optPBE-vdW gives the (110) surface of Ta3Pt4 (I4/mmm) (11.9 Å film) a WF of 4.98 eV.
r2SCAN predicts that a (10-10)-oriented surface of Pd5Zn (P-62m, hexagonal) (thickness t = 8.2 Å) has a WF of 4.61 eV.